Calculated properties

1. thermal ALD of Pt on Pt(111) from Pt(MeCp)(CH3)3, then CH3CH2I, then H2, doses: 10 Pa for 2 s then 100 Pa for 10 s then 100 Pa for 10 s, with 5 s purges: a mean-field microkinetic model on optB88-vdW//rev-vdW-DF2 (worse than guessing on published processes) (remark: this model missed its lab check; the model has no sink for the precursor's carbon, so any that stays limits growth; no sign that the precursor is stable; near this end, a gap in growth may be false, as a full layer can jam in the model) T_max of the ALD window (temperature scan from 50 to 400 °C) 150 °C